| formula | case | method | remark | result |
|---|---|---|---|---|
| cyclo[C(CH2CH3)CH(O)CHCHCH]* + * → cyclo[C(CHCH3)CH(O)CHCHCH]* + H* over Rh(100) | - | RPBE//rev-vdW-DF2 | not checked against measurements | reaction energy for separately adsorbed reactants and products -0.03 eV |
| gaseous AlCl2(SMe) | name: dichloro(methanethiolato)aluminium | binary-encounter-Bethe (BEB) theory on Hartree-Fock orbitals with an ωB97M-V threshold | this method missed its lab check | maximum total electron ionization cross section σ_max 14.9 Å² |